Computed values

According to r2SCAN meta-GGA, Mn3Ni8Cu2Ga3 [P4/mmm] has a magnetic moment per atom of 0.90 μ_B/atom.

At the rev-vdW-DF2 level, ErLiS$_{2}$ [#164] (remark: 4f moments left out) shows a magnetic moment per atom of 0.00 μ_B/atom.

At the r2SCAN+rVV10 fit to orders, Monte Carlo level, cubic perovskite thallium manganese trichloride [#221] (transition: Néel) shows a T_N (fit to magnetic configurations) of 206 K. In the lab, TlMnCl3 (phase not stated) shows a Néel temperature of 118 K (weakly ferromagnetic at 108 K).

According to r2SCAN meta-GGA, Hf3Co2CuSn3 [P3m1] has a formation enthalpy of -0.40 eV/atom.

At the DFT (PBE) level, CsH$_{4}$IF$_{4}$ [#121] shows a formation enthalpy of -1.56 eV/atom.

According to DFT (PBE), HfRb$_{2}$O$_{3}$ [#193] has a V/N of 18.4 Å³/atom.

At the HSEsol level, AlMg$_{2}$LiSe$_{4}$ [#82] shows a V/N of 24.2 Å³/atom.

At the RPBE level, Ba$_{2}$BO$_{6}$N [#59] (compare: mixture) shows a volume calculated with the RPBE functional of 15.89 Å³/atom and a RPBE formation energy of -1.815 eV/atom.

According to DFT (PBE), OsRe [#51] has a theoretical density of 21.44 g cm⁻³, an E$_{compound}$ − E$_{competing}$ phases of -23 meV per atom, a crystal binding energy relative to isolated atoms of 8.22 eV/atom and a density of states at the Fermi level of 0.69 per eV per atom.

At the r2SCAN meta-GGA level, PbCs [#86] shows a formation enthalpy of -0.22 eV/atom.

According to r2SCAN+rVV10, SnEu$_{3}$TeI$_{6}$ [#160] has a magnetic moment per atom of 1.91 μ_B/atom.

According to r2SCAN+rVV10, Ca2BeMoN4 [I-4] has a theoretical density of 3.91 g cm⁻³ and a crystal binding energy relative to isolated atoms of 5.25 eV/atom.

At the r2SCAN meta-GGA level, Pt$_{2}$PbO$_{6}$ [#15] shows a theoretical density of 9.43 g cm⁻³, an E$_{compound}$ − E$_{competing}$ phases of 74 meV per atom and a crystal binding energy relative to isolated atoms of 4.13 eV/atom.

At the HSE06 hybrid DFT level, NaGd3As2S2 [R-3m] shows an E$_{g}$ (HSE06) of 0.47 eV.

According to r2SCAN meta-GGA, OsMn$_{3}$Th$_{2}$ [#194] has a formation enthalpy of -0.14 eV/atom.

At the r2SCAN+rVV10 level, InCa$_{2}$RbI$_{6}$ [#31] shows a V/N of 40.6 Å³/atom.

According to r2SCAN meta-GGA, In$_{2}$Ni$_{2}$La [#139] has a formation enthalpy of -0.31 eV/atom.

According to the free ion's multiplets, Bi$_{2}$Sm$_{3}$ [#139] has a theoretical free-ion effective moment per f ion at 300 K of 1.6 Bohr magnetons.

According to r2SCAN meta-GGA, Pt$_{3}$NiEu$_{4}$ [#25] has a theoretical density of 10.84 g cm⁻³, a crystal binding energy relative to isolated atoms of 4.62 eV/atom and a density of states at the Fermi level of 1.23 per eV per atom.

According to r2SCAN+rVV10, Cs2CuVS4 [Imm2] has a V/N of 28.2 Å³/atom.

According to r2SCAN meta-GGA, NpLiCsSe$_{2}$S [#63] has a magnetic moment per atom of 0.50 μ_B/atom.

According to r2SCAN+U, KTl2CrO4 [Imm2] has a V/N of 19.9 Å³/atom.

At the r2SCAN+rVV10 level, Cd$_{2}$CuCsSe$_{3}$ [#131] shows a magnetic moment per atom of 0.00 μ_B/atom.

At the r2SCAN meta-GGA level, Ga$_{2}$BeCo$_{3}$ [#123] shows a formation enthalpy of -0.17 eV/atom.